DFT results

Ti-alloyed polar Pca2₁ ZrO2 with Ti on 12.5% of cation sites, clamped to the polar phase's (111) plane at 0% biaxial strain, in its own lowest orientation, one quasi-random Zr28Ti4O64 cell
functional: HSE06 on r2SCAN+rVV10 geometries
remark: not checked against measurements
relative energy with respect to the ferroelectric Pca2_1 film: 0.0 meV per formula unit

non-polar Pbcn phase of HfO2 with 6.25% of the cations replaced by Sc and 1.56% of the O sites vacant for charge compensation, clamped to the polar phase's (111) plane at +3% biaxial strain, in its own lowest orientation, one quasi-random Hf30Sc2O63 cell
functional: r2SCAN+rVV10
remark: not checked against measurements
relative energy with respect to the ferroelectric Pca2_1 film: 42.5 meV per formula unit

Sc-doped tetragonal (P42/nmc) Hf0.5Zr0.5O2 with Sc on 12.5% of cation sites and compensating vacancies on 3.12% of O sites, clamped to the polar phase's (111) plane at -2% biaxial strain, in its own lowest orientation, one quasi-random Hf14Zr14Sc4O62 cell
functional: DFT-LDA
remark: the same calculation in r2SCAN+rVV10 missed its lab check; the polar phase is strongly distorted
relative energy with respect to the ferroelectric Pca2_1 film: -19.8 meV per formula unit

La-doped tetragonal (P42/nmc) HfO2 with La on 6.25% of cation sites and compensating vacancies on 1.56% of O sites, clamped to the polar phase's (111) plane at +1% biaxial strain, in its own lowest orientation, one quasi-random Hf30La2O63 cell
functional: DFT-LDA
remark: the same calculation in r2SCAN+rVV10 missed its lab check; the tetragonal cell is distorted, and is tetragonal only on average
relative energy with respect to the ferroelectric Pca2_1 film: 16.9 meV per formula unit

Lu-doped tetragonal (P42/nmc) ZrO2 with Lu on 6.25% of cation sites and compensating vacancies on 1.56% of O sites, clamped to the polar phase's (111) plane at +2% biaxial strain, in its own lowest orientation, one quasi-random Zr30Lu2O63 cell
functional: HSE06 on r2SCAN+rVV10 geometries
remark: the same calculation in r2SCAN+rVV10 missed its lab check
relative energy with respect to the ferroelectric Pca2_1 film: 1.9 meV per formula unit

antipolar orthorhombic (Pbca) ZrO2 with Er on 6.25% of the cation sites and compensating vacancies on 1.56% of the O sites, clamped to the polar phase's (111) plane at -2% biaxial strain, in its own lowest orientation, one quasi-random Zr30Er2O63 cell
functional: DFT (PBEsol)
remark: not checked against measurements
relative energy with respect to the ferroelectric Pca2_1 film: -8.0 meV per formula unit

monoclinic P21/c HfO2 doped with 6.25% Sn on the cation sites, clamped to the polar phase's (111) plane at 0% biaxial strain, in its own lowest orientation, one quasi-random Hf30Sn2O64 cell
functional: DFT-LDA
remark: not checked against measurements; the monoclinic phase is strongly distorted
relative energy with respect to the ferroelectric Pca2_1 film: 45.3 meV per formula unit

Ba-doped tetragonal (P42/nmc) Hf0.5Zr0.5O2 with Ba on 6.25% of cation sites and compensating vacancies on 3.12% of O sites, clamped to the polar phase's (001) plane at 0% biaxial strain, in its own lowest orientation, one quasi-random Hf15Zr15Ba2O62 cell
functional: DFT (PBEsol)
remark: the same calculation in r2SCAN+rVV10 missed its lab check; the tetragonal cell is distorted, and is tetragonal only on average
relative energy with respect to the ferroelectric Pca2_1 film: 8.4 meV per formula unit